Task: estimate the r2SCAN meta-GGA result for MgFeCu2 (space group P1) (remark: the magnetic order is undecided).
Answer: magnetic moment per atom 0.67 μB per atom

Q: What does r2SCAN meta-GGA give for rhombohedral RhFe<sub>7</sub>Nb<sub>2</sub>Hf<sub>2</sub> (space group R3m)?
A: The magnetic moment per atom is 0.00 μB per atom.

Q: What does r2SCAN+rVV10 give for orthorhombic silver metasilicate (space group P2<sub>1</sub>2<sub>1</sub>2<sub>1</sub>)?
A: The magnetic moment per atom is 0.00 μB per atom.

Task: estimate the r2SCAN meta-GGA result for cubic Al<sub>12</sub>Mn (space group Im-3).
Answer: magnetic moment per atom 0.00 μB per atom

Q: What does r2SCAN meta-GGA give for monoclinic WRu<sub>2</sub>O<sub>6</sub> (space group C2/m)?
A: The magnetic moment per atom is 0.00 μB per atom.

Q: What does r2SCAN meta-GGA give for cubic MoHf<sub>3</sub>N<sub>6</sub> (space group Ia-3)?
A: The magnetic moment per atom is 0.00 μB per atom.

Q: What does r2SCAN meta-GGA give for monoclinic Zn<sub>2</sub>MgO<sub>3</sub> (space group P2<sub>1</sub>)?
A: The magnetic moment per atom is 0.00 μB per atom.

Task: estimate the r2SCANh result for tetragonal CdTeO<sub>2</sub>F<sub>2</sub> (space group I4<sub>1</sub>md).
Answer: magnetic moment per atom 0.00 μB per atom

Task: estimate the r2SCAN meta-GGA result for monoclinic Fe<sub>2</sub>Ta<sub>3</sub>Si (space group C2/m) (remark: the magnetic order is undecided).
Answer: magnetic moment per atom 0.00 μB per atom

Task: estimate the HSE06 hybrid DFT result for rutile PdF2 (space group P42/mnm).
Answer: magnetic moment per atom 0.00 μB per atom

Q: What does r2SCAN+U give for MnAuF3 (space group P1) (remark: the magnetic order is undecided)?
A: The magnetic moment per atom is 0.81 μB per atom.

Q: What does r2SCAN meta-GGA give for orthorhombic hafnium(IV) oxide (space group Pbcn)?
A: The magnetic moment per atom is 0.00 μB per atom.